DFT results

At the MACE-MPA-0 (machine-learned potential) level, Cu5 In1 Zn4 (space group P4/mmm) shows an enthalpy of formation of -0.05 eV/atom.